DFT results

The (100) surface of Al3PAs2 (C2) (5.9 Å film) was studied in r2SCAN, where its IP equals 5.56 eV.

The (010) surface of monoclinic ScOF (P21/c) (5.1 Å film) was studied in LDA, where its IP equals 4.17 eV.

Within OFR2, MnCu₂Al Heusler alloy is found to have a DOS near EF (about ±0.4 eV) of 0.360 states/eV per atom, a spin polarization ratio near the Fermi energy of -7.72 % and a max. atomic spin moment ms of 3.528 Bohr magnetons. Experiment gives it an ordered moment of 4 μB (Heusler, for Mn).

Within optB86b-vdW, HfRhAs(001) surface (No. 62) (11.3 Å thick layer) is found to have a DOS near EF (about ±0.2 eV) of 0.395 states/eV per atom.